DFT results

1. monoclinic HfAl2N2 [C2/m, #12]: HSE06+D3(BJ) volume 11.0 Å³/atom
2. Be4Zn4S7Se [P3m1]: PET-OMat-S (machine-learned potential) volume 17.7 Å³/atom
3. cubic MoWHfTa [F-43m, #216]: r²SCAN volume 17.4 Å³/atom
4. tetragonal InScY2O [P4/mmm, #123]: GGA-PBEsol volume 19.8 Å³/atom